First-principles data

Na2 Pt1 S2 [C2/m] was studied in r2SCAN, where its r2SCAN high-frequency relative permittivity equals 5.52.
N1 O1 V6 [R-3] (spin-restricted) was studied in r2SCAN, where its density ρ equals 6.18 g/cm^3, its E_coh equals 5.36 eV/atom and its density of states at the Fermi energy equals 0.756 per eV per atom.
Within r2SCAN, tetragonal Na3SbS4 [P-421c] is found to have a minimum vertical gap Eg,dir of the model's initial r²SCAN bands of 2.39 eV.
Within phonons alone in r²SCAN, at 300 K, tantalum nitride (TaN) [P-62m] is found to have an electronic mean free path ℓ at room temperature calculated with r²SCAN of 33.6 nm.
K1 Na1 O1 [P4/nmm] was studied in r2SCAN, where its formation energy equals -1.26 eV/atom.
Within PBE, averaged at 300 K, ordered Mg0.5Zn0.5O [I41/amd] is found to have a ⟨mh*⟩ of 0.977 m0.
Within HSE06, C10 N20 Sr4 Zr3 [Pc] is found to have a calculated direct band gap of 3.40 eV.
Within r²SCAN+U+rVV10, Br4 Cs1 Mn1 [P4/mbm] is found to have a volume of 36.1 Å³ per atom.
Within PBEsol, Reuss's bound at 300 K, ordered Sr0.75Ca0.25Sn4 [Imm2] is found to have a bulk modulus in the Reuss approximation at room temperature calculated with the PBEsol functional of 42.3 GPa.
BaGaSbO [Pmn21] (carriers: holes) was studied in PBEsol, with HSE06's band energies, where its hole mobility μh along the most favorable axis, calculated with full matrix elements equals 200 cm²/(V s), its p-type weighted mobility μp(md*/m0)^(3/2) equals 110 cm²/(V s), its momentum relaxation time τm for holes equals 15 fs, its magnitude of the Seebeck coefficient at a hole concentration of 10¹⁸ cm⁻³ in that model equals 460 uV/K, its ρ_acoustic/ρ_total for holes, to the nearest 5% equals 0.0 % and its hole density-of-states effective mass (HSE06 bands) equals 1.14 m0.
Within r2SCAN, molybdenum pentoxide (Mo2O5) [Cmmm] is found to have a maximum local magnetic moment of 0.23 μB, a μ_0M_s of 0.00 T, an absolute value of the spin polarization at EF of 0.0 % and a min(E_non-FM) − EFM of -12.8 meV per magnetic atom.
Within the Bethe-Salpeter equation (on r²SCAN's bands), Hf1 K1 Li1 S3 [Cmcm] is found to have a Bethe-Salpeter binding energy Eb of the first singlet exciton of 0.382 eV, an E(first bright exciton) − E(S1) of 0.000 meV, an energy of the first non-dark singlet exciton relative to the lowest singlet of 0.000 meV, a total oscillator strength of the lowest bright exciton of 0.97 per nm³ and a first bright exciton's oscillator strength in its most strongly absorbed polarisation of 2.9 per nm³.
H1 K3 [Cmcm] was studied in r²SCAN+rVV10, where its volume equals 50.2 Å³ per atom.
Within LDA, Sb1 Te4 Y1 [P4/nmm] is found to have a formation energy of -0.65 eV/atom.
Au2 Cl4 Pd1 [I4/m] was studied in r²SCAN+rVV10, where its calculated band gap equals 0.28 eV.
Within r2SCAN, K2CdSnS4 [Pc] is found to have a hydrostatic piezoelectric coefficient dh of 14.3 pC/N, a maximum shear piezoelectric coefficient of 37.5 pC/N and a highest piezoelectric coupling k² for thickness-shear vibration of 9.8 %.
Within r²SCAN+rVV10, aluminum arsenate (AlAsO4) [I-4] is found to have a formation energy of -2.18 eV/atom. When AlAsO4 (P3121) is measured, the formation enthalpy is -1431.1 kJ/mol, or -2.4721 eV/atom (298.15 K).
Within r2SCAN, Be3 Ni5 Si4 [R-3m] is found to have a 300 K resistivity of 8-nm-wide square nanowires calculated with the r²SCAN functional of 22.3 μΩ cm.
Within a calculation of effective masses (r²SCAN on HSE06's structure, without spin-orbit coupling), Hg1 Pt1 S1 Se1 [Cm] is found to have a hole effective mass in the lightest direction of 0.33 m0, a highest hole effective mass in any crystal direction of 4.89 m0, a VB1–VB2 splitting at the VBM of 0.33 eV, a minimum energy separation to the next conduction band for states near the CBM of 1.02 eV and a minimum energy spacing between the highest and second-highest valence bands near the band edge of 0.26 eV.
Within r²SCAN+U, Cr1 In3 O6 [P1] is found to have a magnetic moment of 0.30 μB/atom.
Within r2SCAN, Ac1 Au1 Se2 [R-3m] is found to have a density ρ of 9.02 g/cm^3 and an E_coh of 4.23 eV/atom.
Within r2SCAN, B6 Ce1 Co6 Ni6 [R-3m] is found to have a formation energy of -0.32 eV/atom.
Be1 Os3 Y2 [P63/mmc] was studied in r2SCAN, where its photon-energy span of the hyperbolic band equals 0.00 eV, its metric chroma (C*) equals 5, its lightness in CIE L*a*b* colour space equals 79, its colour coordinate a* equals 5, its CIELAB yellow-blue coordinate b* equals 0.00 and its lowest plasma energy ħω_p over all polarisations equals 2.80 eV.
MgHf2N3 [P-3m1] was studied in r²SCAN+rVV10, where its lowest plasma energy ħω_p over all polarisations equals 2.34 eV, its fraction of incident solar radiation absorbed by a flat surface equals 53 %, its quasi-static Q_LSPR (−ε1/ε2) at 633 nm equals 0.11 and its power reflection coefficient at 633 nm equals 43 %.
Within the Bethe-Salpeter equation (on r²SCAN's bands), KMgRhF6 [P312] is found to have a Bethe-Salpeter binding energy Eb of the first singlet exciton of 5.089 eV, an energy of the first non-dark singlet exciton relative to the lowest singlet of 3736 meV and an energy of the lowest singlet exciton relative to the lowest triplet of 607.8 meV.
Within r²SCAN+rVV10, Ca1 Hg1 Na2 [P4mm] is found to have a spin polarization of the current (negative for minority spin) of 0.0 %.
RbTlF4 [Pbcm] was studied in r2SCAN, where its magnetic moment equals 0.00 μB/atom.
Within r2SCAN, Ni3 P10 Si7 [C222] is found to have a magnetic moment of 0.00 μB/atom.
Within r2SCAN, Li1 Mg1 Pd1 Sn1 [F-43m] is found to have a calculated band gap of 0.00 eV.
Cl1 Na3 S1 [R3c] was studied in r²SCAN+rVV10, for one domain at 0 K, where its absolute c-axis piezoelectric strain coefficient d33 equals 9.2 pC/N.
Within r²SCAN+rVV10, B1 F4 H4 N1 [P-4] is found to have a density ρ of 1.78 g/cm^3, a formation energy with respect to competing phases of 34 meV atom⁻¹ and an E_coh of 4.28 eV/atom. When B1 F4 H4 N1 (barberiite, Pnma) is measured, the density is 1.89 g/cm³ (observed).
Within r²SCAN+rVV10, B1 Be1 Na1 O3 [Cc] is found to have a magnetic moment of 0.00 μB/atom.